First-principles data

Compound; Symmetry; System; Method; Remark; Hole conductivity effective mass (directional harmonic mean) [mₑ]
InGaZnO4; R3m; +1.5% biaxial strain in the (0001) plane; PBE+D3(BJ); doubtful; 0.961